{"formula": "F absorbed interstitially beneath the Al-terminated (110) surface of γ-phase TiAl", "case": "indices of the four-atom cell, the most weakly bound atom of an adsorbed layer of 10.2 F atoms/nm² (7 per cell), with the others left on the surface, most stable site 2.15 to 5 Å deep", "xc": "rev-vdW-DF2", "largest shift in a host atom's position caused by all fluorine atoms in the cell [Å]": 0.84, "substrate deformation energy per supercell caused by all its F atoms [eV]": 3.22}
{"formula": "subsurface O interstitial at the Al-terminated RuAl(100) surface", "case": "most favorable subsurface site in the top 2.15 Å for the most weakly adsorbed atom at a coverage of 9.8 O atoms per nm² (7 per supercell), the rest left on the surface", "xc": "rev-vdW-DF2", "remark": "the layer reconstructs the surface, and other reconstructions may be lower; metastable, as a structure with a displaced host atom lies lower", "largest shift in a host atom's position caused by all oxygen atoms in the cell [Å]": 2.04, "substrate deformation energy per supercell caused by all its O atoms [eV]": 6.19}
{"formula": "P in-diffusion saddle point for the Si termination of CoSi2(111)", "case": "2.0 P atoms per nm², between the lowest-energy site up to 2.58 Å below the surface and the lowest-energy site 2.58–5.16 Å below it", "xc": "rev-vdW-DF2", "remark": "a whole plane shifted sideways, so it may depend on the slab's size; the saddle leads to a state with a displaced host atom", "Δr_max (host atoms) [Å]": 0.82, "lattice distortion energy of the host [eV]": 3.64}
{"formula": "the transition state for diffusion of H into the Mo(100) surface", "case": "1.3 H atoms/nm², between its most stable site up to 2.15 Å deep and that 2.15 to 4.3 Å deep", "xc": "rev-vdW-DF2", "Δr_max (host atoms) [Å]": 0.35, "lattice distortion energy of the host [eV]": 0.33}
{"formula": "subsurface O interstitial in Pt(111)", "case": "most favorable subsurface site in the top 2.15 Å for the most weakly adsorbed atom at a coverage of 10.6 O atoms per nm² (5 per supercell), the rest left on the surface", "xc": "rev-vdW-DF2", "remark": "the layer reconstructs the surface, and other reconstructions may be lower", "largest shift in a host atom's position caused by all oxygen atoms in the cell [Å]": 1.66, "substrate deformation energy per supercell caused by all its O atoms [eV]": 5.11}
{"formula": "subsurface N interstitial at the Si-terminated IrSi(011) surface", "case": "axes b < a < c, N adlayer of 5.1 atoms/nm² (4 per cell), minimum-energy site at depth 2.15–4.3 Å for the most weakly bound atom, with the rest left on the surface", "xc": "rev-vdW-DF2", "remark": "the layer reconstructs the surface, and other reconstructions may be lower; a whole plane shifted sideways, so it may depend on the slab's size", "largest shift in a host atom's position caused by all nitrogen atoms in the cell [Å]": 1.33, "substrate deformation energy per supercell caused by all its N atoms [eV]": 4.95}
{"formula": "S in a subsurface interstitial site of stepped Ru(10-15)", "case": "most stable subsurface site at depths of 2.15 to 4.3 Å, 1.0 S per nm²", "xc": "rev-vdW-DF2", "remark": "a host atom moved far off its site; metastable, as a structure with a displaced host atom lies over 1 eV lower", "Δr_max (host atoms) [Å]": 1.35, "lattice distortion energy of the host [eV]": 5.01}
{"formula": "atomic hydrogen occupying a subsurface interstice of silicon/titanium-terminated Ti5Si3(0001)", "case": "2.1 H/nm², most stable site at depth ≤ 2.15 Å", "xc": "rev-vdW-DF2", "Δr_max (host atoms) [Å]": 0.04, "lattice distortion energy of the host [eV]": 0.01}
{"formula": "the transition state for diffusion of O into the Sc-terminated ScSi(010) surface", "case": "axes c < a < b, the most weakly bound atom of an adsorbed layer of 10.3 O atoms/nm² (6 per cell), with the others left on the surface, between its most stable site on the surface and that up to 2.15 Å deep", "xc": "rev-vdW-DF2", "remark": "the saddle leads to a state with another adatom moved", "largest shift in a host atom's position caused by all oxygen atoms in the cell [Å]": 1.11, "substrate deformation energy per supercell caused by all its O atoms [eV]": 3.53}
{"formula": "subsurface O interstitial in Rh(100)", "case": "most favorable subsurface site in the top 2.15 Å for the most weakly adsorbed atom at a coverage of 5.2 O atoms per nm² (3 per supercell), the rest left on the surface", "xc": "rev-vdW-DF2", "largest shift in a host atom's position caused by all oxygen atoms in the cell [Å]": 0.68, "substrate deformation energy per supercell caused by all its O atoms [eV]": 2.10}
{"formula": "adsorbed F atom on NiAl(100) with Al termination", "case": "3 F adatoms per cell (4.5 nm⁻²), the most weakly bound one in its preferred site while the rest remain adsorbed", "xc": "rev-vdW-DF2", "remark": "metastable, as a structure with another adatom moved lies lower", "largest shift in a host atom's position caused by all fluorine atoms in the cell [Å]": 0.17, "substrate deformation energy per supercell caused by all its F atoms [eV]": 0.18}
{"formula": "Cl occupying an interstitial site under the N-terminated (10-11) surface of epsilon-TaN", "case": "most stable subsurface site at depths of 2.15 to 4.3 Å, 1.2 Cl per nm²", "xc": "rev-vdW-DF2", "remark": "metastable, as a structure with a displaced host atom lies lower", "Δr_max (host atoms) [Å]": 0.36, "lattice distortion energy of the host [eV]": 3.20}
{"formula": "transition-state structure for F diffusing into the Pd(111) slab", "case": "the most weakly bound atom of an adsorbed layer of 5.0 F atoms/nm² (3 per cell), with the others left on the surface, between its most stable site on the surface and that 2.15 to 4.3 Å deep", "xc": "rev-vdW-DF2", "remark": "the saddle leads to a state with a displaced host atom", "largest shift in a host atom's position caused by all fluorine atoms in the cell [Å]": 2.66, "substrate deformation energy per supercell caused by all its F atoms [eV]": 2.55}
{"formula": "subsurface interstitial C under the ferromagnetic Co(0001) surface", "case": "2.1 C/nm², most stable site at depth ≤ 2.15 Å", "xc": "rev-vdW-DF2", "Δr_max (host atoms) [Å]": 0.20, "lattice distortion energy of the host [eV]": 0.60}
{"formula": "the transition state for diffusion of C into the Ni/Si-terminated NiSi(010) surface", "case": "axes b < a < c, 1.7 C atoms/nm², between its most stable site on the surface and that up to 2.15 Å deep", "xc": "rev-vdW-DF2", "remark": "the saddle leads to a state with a displaced host atom", "Δr_max (host atoms) [Å]": 1.27, "lattice distortion energy of the host [eV]": 1.01}
{"formula": "transition state for diffusion of Cl into the Si-terminated C54-TiSi2(111) surface", "case": "axes a < b < c, 1.5 Cl atoms/nm², between its most stable site on the surface and that 2.15 to 4.3 Å deep", "xc": "rev-vdW-DF2", "remark": "the clean surface is partly reconstructed; the saddle leads to a state with a displaced host atom", "Δr_max (host atoms) [Å]": 1.43, "lattice distortion energy of the host [eV]": 3.35}
{"formula": "subsurface F interstitial in W(110)", "case": "most favorable subsurface site in the top 2.15 Å for the most weakly adsorbed atom at a coverage of 10.5 F atoms per nm² (6 per supercell), the rest left on the surface", "xc": "rev-vdW-DF2", "largest shift in a host atom's position caused by all fluorine atoms in the cell [Å]": 0.70, "substrate deformation energy per supercell caused by all its F atoms [eV]": 3.52}
{"formula": "subsurface O_i at the Si-terminated hexagonal MoSi2(10-11) surface", "case": "most favorable subsurface site in the top 2.15 Å for the most weakly adsorbed atom at a coverage of 9.8 O atoms per nm² (7 per supercell), the rest left on the surface", "xc": "rev-vdW-DF2", "remark": "the layer reconstructs the surface, and other reconstructions may be lower; a whole plane shifted sideways, so it may depend on the slab's size; metastable, as a structure with a displaced host atom lies lower", "largest shift in a host atom's position caused by all oxygen atoms in the cell [Å]": 2.09, "substrate deformation energy per supercell caused by all its O atoms [eV]": 6.10}
{"formula": "O adatom on Ir(100)", "case": "O areal density 1.7 nm⁻², minimum-energy site", "xc": "rev-vdW-DF2", "remark": "the real surface reconstructs, unlike this one", "Δr_max (host atoms) [Å]": 0.13, "lattice distortion energy of the host [eV]": 0.22}
{"formula": "Si/Ti-terminated TiSi(210) with P at the transition state for inward diffusion", "case": "axes b < c < a, 1.0 P atoms/nm², between its most stable site on the surface and that up to 2.15 Å deep", "xc": "rev-vdW-DF2", "remark": "the saddle leads to a state with a displaced host atom", "Δr_max (host atoms) [Å]": 0.46, "lattice distortion energy of the host [eV]": 1.62}